We ran r2SCAN+rVV10 with HSE06 band edges on the hexagonal Zr(10-10)/α-ThSiO4(110) interface (remark: this method failed a lab check: a barrier's change between two metals on one substrate) and found that its Schottky barrier to the conduction band is 1.78 eV and its Schottky barrier to the valence band is 5.03 eV.